DFT results

[r2SCAN+rVV10] amorphous SiO2 with 4.1 OH per nm², reaction O-H* + SiH2I2 → O-SiH2I* + HI at a full inhibitor layer of (dimethylamino)trimethylsilane (bound by SiMe3(NMe2) + H* → SiC3H9* + C2H7N; 2.8 per nm²), 1.45 nm² cell (remark: one patch of a glass that a learned potential made; the slab has a lower form): Bader charge on the reacting O atom in the transition state = -1.54 e, Bader charge on the reacting H atom in the transition state = 0.61 e, Bader charge on the reacting Si atom in the transition state = 2.51 e, Bader charge on the reacting I atom in the transition state = -0.49 e